| compound | case | functional | remark | C_Q (e²qQ/h) of ⁶⁷Zn [MHz] |
|---|---|---|---|---|
| amorphous InGaZnO4 of low density (5.24 g/cm³) | Zn atom (bonded to 4 O; 3.34 Å from the defect) at an O vacancy (charge 0; the missing O was bonded to 2 In and 2 Zn; nearest metals In at 1.5 Å, Zn at 2.3 Å, In at 2.3 Å, Zn at 3.3 Å and Ga at 3.4 Å) | LAK on r²SCAN geometries | such values missed their lab check; a learned potential made the glass; the sign means little, as η is near 1 | -29.2 |